At the HSE06 on r2SCAN geometries level, a Zn atom (bonded to 4 O; 3.32 Å from the defect) at an O vacancy with one H 2.1 Å away (charge -1; as H on metal; the missing O was bonded to 1 In and 3 Zn; the metals nearest to the vacant site are Zn at 1.6 Å, Zn at 1.9 Å, In at 2.0 Å, Zn at 2.7 Å and Zn at 3.3 Å) in amorphous multicomponent oxide with In, Ga and Zn cations in a mole ratio of 3:1:1 (remark: such values missed their lab check; a learned potential made the glass; it may ionize in a larger cell; metals trap two of the electrons, and in HSE06 such forms are almost never as stable as charge +1) shows a nuclear quadrupole coupling constant C_Q of ⁶⁷Zn of -13.0 MHz.
At the r2SCAN level, a Zn atom (neighbours O at 1.90, 2.05, 2.07 and 2.39 Å; H at 1.64 Å; nearest metal Ga at 2.79 Å; 1.64 Å from the defect) at an O vacancy holding one H (charge -1; as H on metal; the missing O was bonded to 3 Ga and 1 Zn; nearest metals Ga at 1.5 Å, Ga at 1.8 Å, Zn at 2.2 Å, Ga at 2.4 Å and Zn at 3.4 Å) in amorphous multicomponent oxide with In, Ga and Zn cations in a mole ratio of 1:4:1 (remark: such values missed their lab check; a learned potential made the glass; it may ionize in a larger cell; metals trap two of the electrons, and in HSE06 such forms are almost never as stable as charge +1) shows a nuclear quadrupole coupling constant C_Q of ⁶⁷Zn of -21.5 MHz and an EFG tensor asymmetry of 0.59.
At the r2SCAN level, a Zn atom (bonded to 4 O; 3.31 Å from the defect) at an O vacancy (charge 0; the missing O was bonded to 1 In, 2 Ga and 1 Zn; nearest metals In at 1.6 Å, Ga at 1.6 Å, Ga at 2.7 Å, Zn at 3.1 Å and Ga at 3.2 Å) in amorphous multicomponent oxide with In, Ga and Zn cations in a mole ratio of 3:2:1 (remark: such values missed their lab check; a learned potential made the glass; the structure isn't a minimum in HSE06) shows a nuclear quadrupole coupling constant C_Q of ⁶⁷Zn of 25.9 MHz and an EFG tensor asymmetry of 0.51.
According to HSE06 on r2SCAN geometries, a Zn atom (bonded to 4 O at 1.92 to 2.08 Å) in amorphous multicomponent oxide with In, Ga and Zn cations in a mole ratio of 1:1:4 (defect-free, melt-quenched sample 6) (remark: such values missed their lab check; a learned potential made the glass) has a nuclear quadrupole coupling constant C_Q of ⁶⁷Zn of 21.4 MHz.
At the HSE06 on r2SCAN geometries level, a Zn atom (bonded to 5 O at 1.96 to 2.32 Å) in amorphous multicomponent oxide with In, Ga and Zn cations in a mole ratio of 2:1:1 (defect-free, melt-quenched sample 8) (remark: such values missed their lab check; a learned potential made the glass) shows a nuclear quadrupole coupling constant C_Q of ⁶⁷Zn of 29.9 MHz.
At the r2SCAN level, a Zn atom (bonded to 3 O and 1 H; to 4 O without the defect; 1.73 Å from the defect) at an O vacancy holding one H (charge -1; as H on metal; the missing O was bonded to 2 Ga and 1 Zn; nearest metals Ga at 1.2 Å, Ga at 1.7 Å, Zn at 2.7 Å, Ga at 3.5 Å and Zn at 3.6 Å) in a-GaZnO (Ga:Zn = 1:1) (remark: such values missed their lab check; a learned potential made the glass; metals trap two of the electrons) shows a nuclear quadrupole coupling constant C_Q of ⁶⁷Zn of 19.7 MHz and an EFG tensor asymmetry of 0.23.
According to HSE06 on r2SCAN geometries, a Zn atom (bonded to 4 O; 3.33 Å from the defect) at an O vacancy (charge 0; the missing O was bonded to 1 Ga and 2 Zn; nearest metals Ga at 1.5 Å, Zn at 1.5 Å, Zn at 1.9 Å, Ga at 3.0 Å and Zn at 3.3 Å) in amorphous Ga-Zn oxide (Ga:Zn = 1:2) (remark: such values missed their lab check; a learned potential made the glass) has a nuclear quadrupole coupling constant C_Q of ⁶⁷Zn of 14.3 MHz.
At the HSE06 on r2SCAN geometries level, a Zn atom (with a share of the trapped electrons; neighbours O at 1.94, 2.10 and 2.14 Å; nearest metal Zn at 2.42 Å; 1.59 Å from the defect) at an O vacancy (charge 0; the missing O was bonded to 1 Ga and 2 Zn; nearest metals Zn at 1.6 Å, Zn at 1.6 Å, Ga at 2.4 Å, Zn at 2.7 Å and Zn at 2.8 Å) in amorphous Ga-Zn oxide (Ga:Zn = 1:5) (remark: such values missed their lab check; a learned potential made the glass; the sign means little, as η is near 1) shows a nuclear quadrupole coupling constant C_Q of ⁶⁷Zn of -23.4 MHz and an EFG tensor asymmetry of 0.97.
At the r2SCAN level, a Zn atom (with a share of the trapped electrons; neighbours O at 1.90, 1.99 and 2.07 Å; nearest metal Ga at 2.38 Å; 4.61 Å from the defect) at an O vacancy holding one H (charge -1; as H on metal; the missing O was bonded to 2 Ga and 1 Zn; nearest metals Ga at 1.7 Å, Zn at 1.9 Å, Ga at 2.5 Å, Zn at 3.2 Å and Ga at 3.3 Å) in amorphous multicomponent oxide with In, Ga and Zn cations in a mole ratio of 1:3:6 (remark: such values missed their lab check; a learned potential made the glass; it may ionize in a larger cell; metals trap two of the electrons, and in HSE06 such forms are almost never as stable as charge +1) shows a nuclear quadrupole coupling constant C_Q of ⁶⁷Zn of -23.7 MHz and an EFG tensor asymmetry of 0.40.
According to r2SCAN, a Zn atom (neighbours O at 1.88, 1.89 and 1.93 Å; nearest metal Ga at 3.07 Å; 2.64 Å from the defect) at an O vacancy (charge +2; the missing O was bonded to 1 In, 1 Ga and 1 Zn; nearest metals Ga at 2.4 Å, In at 2.5 Å, Zn at 2.6 Å, Ga at 2.8 Å and Zn at 3.3 Å) in low-density amorphous InGaZnO4 (5.24 g/cm³) (remark: such values missed their lab check; a learned potential made the glass) has a nuclear quadrupole coupling constant C_Q of ⁶⁷Zn of 55.7 MHz and an EFG tensor asymmetry of 0.13.
At the LAK on r2SCAN geometries level, a Zn atom (bonded to 4 O; to 5 O without the defect; 2.36 Å from the defect) at an O vacancy holding one H (charge -1; as H on metal; the missing O was bonded to 3 In and 1 Zn; nearest metals In at 2.0 Å, Zn at 2.4 Å, In at 2.4 Å, In at 2.5 Å and Zn at 2.9 Å) in amorphous multicomponent oxide with In, Ga and Zn cations in a mole ratio of 2:1:3 (remark: such values missed their lab check; a learned potential made the glass; metals trap two of the electrons, and in HSE06 such forms are almost never as stable as charge +1; includes a lasting rearrangement of the glass) shows a nuclear quadrupole coupling constant C_Q of ⁶⁷Zn of -28.1 MHz.
According to HSE06 on r2SCAN geometries, a Zn atom (bonded to 4 O at 1.87 to 2.04 Å) in amorphous Ga-Zn oxide (Ga:Zn = 2:1) (defect-free, quenched sample 6) (remark: such values missed their lab check; a learned potential made the glass) has a nuclear quadrupole coupling constant C_Q of ⁶⁷Zn of -23.3 MHz.